actinium aluminum vanadium oxide Ac<sub>2</sub>AlVO<sub>6</sub> [C2/m]
functional: DFT-HSE06
sizes of the largest moments within atomic spheres (V): 1.50 μB

IrWSe4 [Cm]
functional: DFT-HSE06
sizes of the largest moments within atomic spheres (W): 0.52 μB

cesium lithium cobalt oxide Cs<sub>2</sub>Li<sub>2</sub>CoO<sub>4</sub> [P-1]
functional: DFT-HSE06
sizes of the largest moments within atomic spheres (Co): 3.04 μB
sizes of the largest moments within atomic spheres (O): 0.46 μB

copper gold fluoride CuAu<sub>2</sub>F<sub>12</sub> [C2/c]
functional: DFT-HSE06
sizes of the largest moments within atomic spheres (Cu): 0.84 μB